Simulation summary

HSE06 on r2SCAN geometries run on reduced-density amorphous InGaZnO4 (ρ = 5.24 g cm⁻³), H atom (of a hydroxyl; nearest O at 0.967 and 2.29 Å; its O has In at 2.12 Å (which has 5 O), Zn at 2.19 Å (5 O), In at 2.32 Å (5 O)) at interstitial H (charge -1; as a hydroxyl; nearest metals Zn at 2.4 Å, In at 2.7 Å, Zn at 2.8 Å, In at 2.9 Å and In at 2.9 Å) (remark: such values missed their lab check, which had only other elements; a learned potential made the glass; it may ionize in a larger cell; metals trap two of the electrons, and in HSE06 such forms are almost never as stable as charge +1) finished: C_Q (e²qQ/h) of ²H = 0.294 MHz, EFG asymmetry parameter η = 0.04